Calculated properties

| compound | symmetry | functional | calculated energy band gap [eV] |
|---|---|---|---|
| Ba2MgZn | P4/mmm | r2SCAN | 0.00 |